First-principles data

bare, unpassivated (10-10) AlN, surface N atom (bonded to 2 Al, and to C of the adsorbate; 0.1 Å above the adsorbate-free surface's top heavy atom) beside intact adsorbed Mo(CO)6, at a coverage of 1.08/nm²
functional: r2SCAN+rVV10
remark: a bond of the surface opens
shortest N-Al bond distance: 1.86 angstrom
longest N–Al bond length: 1.88 angstrom
distance from surface N to the bonded C atom of the adsorbate: 1.35 angstrom